MgTiCl6 (space group P-3) was studied in DFT-LDA (remark: doubtful: it includes the strain energy of another functional's geometry), where its energy relative to the R-3 ordering equals -6.428 meV/atom.

monoclinic Na$_{2}$Se$_{5}$ (space group C2/m) (sheared by +2.25% between the [001] and [010] axes) was studied in DFT (PBEsol), where its E$_{onset}$ (α = 10 μm⁻¹) equals 0.846 eV, its reflectivity R(λ = 589 nm) equals 48.66 %, its refractive index at 589 nm equals 3.862, its optical extinction coefficient at a wavelength of 589 nm equals 2.540, its refractive index at 193 nm equals 1.509 and its optical extinction coefficient at a wavelength of 193 nm equals 1.426.